DFT results

Task: estimate the RPBE//r2SCAN+rVV10 result for the reaction Ge2H6(g) + H* → GeH3* + GeH4(g) (exchange with a surface group; the molecule's Ge atom gives one of its own H atoms to the leaving group, and takes the surface's) at a surface Si atom at a step's edge on Si(001)-(2×1):H with non-rebonded SB steps (in-plane supercell area 4.73 nm²) (remark: not checked against measurements).
Answer: ΔE‡ (from the adsorbed state) 1.37 eV, transition state energy with respect to the isolated reactants 1.60 eV, reverse reaction barrier relative to the adsorbed product state 1.10 eV and effective energy barrier including the desorption step (largest climb from any state to any later state) 1.86 eV

Task: estimate the rev-vdW-DF2 result for Rh(acac)(cod) adsorbed on Rh(211) (acac: acetylacetonate, cod: 1,5-cyclooctadiene) (remark: this method missed its lab check on binding energies).
Answer: harmonic Gibbs free energy of adsorption at 10 Pa and 200 °C -1.47 eV, harmonic Gibbs free energy of adsorption at 10 Pa and 300 °C -1.14 eV and harmonic Gibbs free energy of adsorption at 10 Pa and 400 °C -0.82 eV

Q: What does LDA give for wurtzite AlN with B on 25% of the cation sites, with the dopants filling whole columns along c (stress-free, Al36B12N48 cell) (remark: not checked against measurements)?
A: The a is 2.963 angstrom and the c-axis length is 4.722 angstrom.

Q: What does r2SCAN+rVV10 give for SrTiO3 (perovskite, 4 f.u. cell, 3 Ba in place of Sr) (lowest arrangement found, (001) film clamped to the lattice of SrRuO3, space group P4mm, pseudocubic axes a ≤ b) (remark: not checked against measurements; for one orientation of the dopants; the cell is polar, so this may be a frozen ferroelectric's response; omits the quantum motion that keeps real SrTiO3 non-polar; includes local shifts around the defects)?
A: The ionic polarization calculated from formal charges is 23.6 μC/cm2.

Task: estimate the B2GP-PLYP-D3(BJ)//ωB97X-D3(BJ) result for gaseous Mg(OMe)2 (name: dimethoxomagnesium) (remark: not checked against measurements).
Answer: VIE 9.41 eV, adiabatic IP 9.29 eV, EA_ad 0.31 eV and VDE (anion) 1.17 eV

Task: estimate the r2SCAN+rVV10 + transition-state theory with a kT/h prefactor result for silicon dangling bond with two N neighbors and one O neighbor, near the interface between Si(001) and Si2N2O (3.5 Å into the amorphous Si2N2O from interface 1, total charge 0, reaction: Si-H + HF → Si-F + H2) (remark: one path at one site in one model; not checked against measurements).
Answer: log10 k_f (k_f in s⁻¹, ZPE-corrected) at 125 °C -3.3 and log10 k_f (k_f in s⁻¹, ZPE-corrected) at 400 °C 3.6

Task: estimate the r2SCAN+rVV10 result for an adatom of H on free-standing monolayer PdSe2 (pentagonal) (remark: not checked against measurements).
Answer: ΔH_f(q = 0) vs H2 gas 0.98 eV

Q: What does r2SCAN give for InAs (space group F-43m) doped with 5.6×10²⁰ cm⁻³ S occupying 3.12% of the As sublattice (without spin-orbit coupling, r2SCAN+rVV10 cell size and shape kept as before doping, periodically spaced neutral dopants) (remark: the same calculation in HSE06 missed its lab check; the sampled k-points may miss some valleys)?
A: The Fermi energy measured from the top of the valence band is 1.431 eV, the increase in the optical absorption threshold energy is 1.416 eV, the electron optical effective mass is 0.243 mₑ and the ħω_p is 1.78 eV.

Task: estimate the RPBE ΔSCF on r2SCAN+rVV10 geometries result for a surface Ru atom (bonded to 9 Ru, and to 2 C of the adsorbate; 0.3 Å above the adsorbate-free surface's top heavy atom) beside reacted W(CO)6 (split into C5O5W (on Ru) and CO (on Ru)) on clean Ru(0001) (areal coverage of 0.99 per square nanometer) (remark: its lab check passed, but had no case like this; other products may be lower).
Answer: BE(Ru 3d5/2) relative to the Fermi edge with single-line experimental calibration 279.75 eV and XPS chemical shift of Ru 3d5/2 from the substrate component -0.25 eV

Q: What does ωB97M-V//ωB97X-D3(BJ) give for the gas-phase dissociative electron attachment e⁻ + BH(NMe3) → B(NMe3) + H⁻ (remark: not checked against measurements; a ground state's spin is unsure)?
A: The thermochemical threshold E_th(0 K) is 2.93 eV.

Task: estimate the rev-vdW-DF2 result for dissociation of adsorbed SiFI3 into SiI3* and F* on Si-terminated CoSi2(111) (remark: this method missed its lab check; a lower path, on which other bonds change too, may exist; only an estimate, as no saddle converged; further bonds break past the saddle).
Answer: forward activation barrier from the adsorbed reactant 1.25 eV and apparent activation barrier, referenced to the gas-phase reactant 0.59 eV

Task: estimate the PBE0-D3(BJ)/SMD//B3LYP-D4 result for the wet-etch step in which aqueous OH⁻ and N(CH3)4⁺ together break the Si-O bond of the SiO2 model Si(OSiH3)2(OH)-OSiH3 (with 3 extra water molecules treated explicitly, 1 mol L⁻¹ preassembled etchant, via an associative pathway) (remark: this method missed its lab check).
Answer: free energy of the pre-reaction complex with respect to the isolated reactants at 25 °C -26.0 kJ mol⁻¹, free energy of TS1 (Si–O formation with H transfer) relative to the isolated reactants at 25 °C 43.0 kJ mol⁻¹, ΔG_IM relative to the sum of the isolated reactants (adduct intermediate, T = 25 °C) -1.0 kJ mol⁻¹, relative free energy of TS2 at 25 °C (Si-O cleavage, separated reactants taken as zero) 20.7 kJ mol⁻¹ and Gibbs energy ΔG of the post-reactive complex relative to the reactants at infinite separation (25 °C) -21.4 kJ mol⁻¹